Simulation summary

With r2SCAN shifted to the HSE06 gap, we obtain for O₈PuUY₂ (Pmmm) a calculated onset above band gap of 0.47 eV, an onset of direct absorption at 10 per μm of 3.36 eV, a direct absorption at 589 nm of 0.00 per μm and an efficiency of an ideal solar cell 0.5 μm thick by direct absorption of 4.3 %.

Calculations on Li2CdUS4 (P2/m) with r2SCAN shifted to the HSE06 gap yield a calculated onset above band gap of 0.34 eV, an onset of direct absorption at 10 per μm of 2.91 eV, a direct absorption at 589 nm of 0.00 per μm and an efficiency of an ideal solar cell 0.5 μm thick by direct absorption of 9.0 %.